Computed values

formula, system, theory, remark, harmonic frequency [cm^-1]
alpha-cristobalite SiO₂ (101) surface carrying 4.9 × 10¹⁴ single silanols/cm², "band of the Si-O stretch of O bonded to Hf and Si (mixed with the Hf-O stretch of O bonded to Hf and Si; one mode per cell) at the reacting site after the step O-Hf(OMe)3* + H2S → O-Hf(OMe)2(SH)* + MeOH (earlier: Hf(OMe)4 monomer binds at O-H and loses OMe as MeOH), cell area 1.6 nm²", rev-vdW-DF2, such values missed their lab check in r2SCAN+rVV10; the product may have lower forms, 1018